With PET-MAD-S 1.6 (machine-learned potential), we obtain for Cd3ZnTe4 (cadmium zinc telluride) (space group Pmm2) a volume of 33.4 Å³ per atom. Calculations on BiSO (space group I4/mmm) with DFT-PBEsol yield a lowest optical phonon at the zone centre (negative if imaginary) of 59.65 cm⁻¹. With SevenNet-l3i5 (machine-learned potential), we obtain for intermetallic HfPb2 (space group P4/nmm) (remark: doubtful: the cell is unstable against strain in DFT) an elastic constant C11 of 68.56 GPa, an elastic constant C12 of 68.44 GPa, an elastic constant C13 of 35.47 GPa, an elastic constant C33 of 90.44 GPa and an elastic constant C44 of -18.00 GPa. Calculations on intermetallic MoNb (space group Fd-3m) with LAK yield a volume of 17.6 Å³ per atom.